Simulation summary

According to r²SCAN with spin-orbit coupling, ZrPo3Cl6 (space group P2, No. 3) has a CBM Rashba splitting parameter calculated with r²SCAN of 1.28 eV Å, a fraction of the CBM spin texture along a single axis (r2SCAN) of 99 %, a r2SCAN overall share of conduction-band-edge spins along a single axis of 95 % and a ΔE_valley (VBM, r2SCAN) of 0.000 meV.
At the r²SCAN with spin-orbit coupling level, Ga13Sb10H3Te3 (space group Cm, No. 8) shows a CBM Rashba splitting parameter calculated with r²SCAN of 0.43 eV Å, a fraction of the CBM spin texture along a single axis (r2SCAN) of 86 %, a r2SCAN overall share of conduction-band-edge spins along a single axis of 86 % and a ΔE_valley (VBM, r2SCAN) of 0.000 meV.
According to r²SCAN with spin-orbit coupling, Li2YSbS4 (space group C2) has a CBM Rashba splitting parameter calculated with r²SCAN of 3.05 eV Å, a fraction of the CBM spin texture along a single axis (r2SCAN) of 100 %, a r2SCAN overall share of conduction-band-edge spins along a single axis of 100 % and a ΔE_valley (VBM, r2SCAN) of 0.000 meV.
According to r²SCAN with spin-orbit coupling, AgHg2Te2I (space group Cmc2_1, No. 36) has a CBM Rashba splitting parameter calculated with r²SCAN of 0.34 eV Å, a fraction of the CBM spin texture along a single axis (r2SCAN) of 58 %, a r2SCAN overall share of conduction-band-edge spins along a single axis of 58 % and a ΔE_valley (VBM, r2SCAN) of 0.000 meV.
According to r²SCAN with spin-orbit coupling, CdAs2 (space group I4_122, No. 98) has a CBM Rashba splitting parameter calculated with r²SCAN of 0.11 eV Å, a fraction of the CBM spin texture along a single axis (r2SCAN) of 85 %, a r2SCAN overall share of conduction-band-edge spins along a single axis of 85 % and a ΔE_valley (VBM, r2SCAN) of 0.000 meV.
According to r²SCAN with spin-orbit coupling, Ca2HgAsP (space group Cmc2_1, No. 36) has a CBM Rashba splitting parameter calculated with r²SCAN of 0.17 eV Å, a fraction of the CBM spin texture along a single axis (r2SCAN) of 77 %, a r2SCAN overall share of conduction-band-edge spins along a single axis of 77 % and a ΔE_valley (VBM, r2SCAN) of 0.000 meV.
At the r²SCAN with spin-orbit coupling level, AlIBr2 (space group Cm) shows a CBM Rashba splitting parameter calculated with r²SCAN of 0.16 eV Å, a fraction of the CBM spin texture along a single axis (r2SCAN) of 64 %, a r2SCAN overall share of conduction-band-edge spins along a single axis of 64 % and a ΔE_valley (VBM, r2SCAN) of 0.000 meV.
At the r²SCAN with spin-orbit coupling level, Bi2I5Cl (space group Cm) shows a CBM Rashba splitting parameter calculated with r²SCAN of 0.09 eV Å, a fraction of the CBM spin texture along a single axis (r2SCAN) of 96 %, a r2SCAN overall share of conduction-band-edge spins along a single axis of 77 % and a ΔE_valley (VBM, r2SCAN) of 0.000 meV.
At the r²SCAN with spin-orbit coupling level, BaSrTi2O6 (space group Cm, No. 8) shows a CBM Rashba splitting parameter calculated with r²SCAN of 0.02 eV Å and a ΔE_valley (VBM, r2SCAN) of 0.000 meV.
According to r²SCAN with spin-orbit coupling, Ag4SbSe4Br (space group I-4, No. 82) has a CBM Rashba splitting parameter calculated with r²SCAN of 0.03 eV Å and a ΔE_valley (VBM, r2SCAN) of 0.000 meV.